{"compound": "orthorhombic C2ONSF", "space_group": "Pca21", "method": "r2SCAN+D4", "formation energy per atom [eV/atom]": -0.50}
{"compound": "tetragonal Mo2MgO4", "space_group": "I-4m2", "method": "r²SCAN", "bulk modulus B_0 [GPa]": 160}